Simulation summary

| Formula | Symmetry | Case | Functional | Result |
|---|---|---|---|---|
| wurtzite gallium antimonide | - | temperature: 900, bands: hse06, carriers: electrons, doping: 19 | strained cells' stresses (r2SCAN) | longitudinal elastic stiffness given to AMSET 99 GPa |
| OsTe2 | Pa-3 | temperature: 600, bands: hse06 | Boltzmann transport with scattering in proportion to the density of states (r2SCAN's bands fitted to HSE06's, with spin-orbit coupling) | Seebeck coefficient S at 600 K and zero doping for a scattering rate proportional to the density of states -208 uV/K |